Computed values

According to DFT-r2SCAN, the (111) ISF in BeTe (F$\bar{4}$3m, #216) (image separation of 46 Å) (remark: not checked against measurements; a shift away from the gap comes only from the repetition) has a calculated band-gap shrinkage of -0.015 eV, a valence band maximum relative to that of the perfect crystal of 0.019 eV and a conduction band offset relative to the perfect crystal (positive upward) of 0.034 eV.